First-principles data

With r2SCAN+rVV10, we obtain for monolayer NbOI2 in the NbOI2-type structure (+1% biaxial strain, form with the cell's two metals displaced in opposite directions, at the polar phase's lattice) (remark: not checked against measurements) an E_rel (reference: polar structure) of 6.45 meV per 8-atom cell. With DFT (r2SCAN), we obtain for a monolayer of NbOI2-type NbOClBr (Cl and Br on alternate bridges, with the metals paired across Cl) (in a form with the cell's two metals shifted opposite ways, on its own relaxed lattice) (remark: not checked against measurements) an E_rel (reference: polar structure) of 5.6 meV per 8-atom cell.